Simulation summary

Crystal & Space group & System & Theory & Ga-site bond length averaged over the 10 nearest neighbours [Å] \\
\hline
La$_2$Ag$_3$Ga intermetallic & Cm & - & r2SCAN & 3.108 \\
LaScNi2Ga2 & P-3m1 & on the lattice of LaScNi2Sn2 & r2SCAN & 2.933 \\